{"formula": "Al2Cu", "sg": "#164", "case": "+1.5% biaxial strain in the (11-20) plane", "xc": "PET-OMat-S (machine-learned potential)", "lowest optical-branch frequency at the BZ center (negative for an imaginary mode) [1/cm]": 20.56}
{"formula": "double perovskite Ba2YNbO6", "case": "-1% biaxial strain in the (111) plane", "xc": "PBEsol", "lowest optical-branch frequency at the BZ center (negative for an imaginary mode) [1/cm]": -108.6, "average ε∞": 4.883, "orientationally averaged refractive index in the long-wavelength limit": 2.210, "ne − no": 0.004}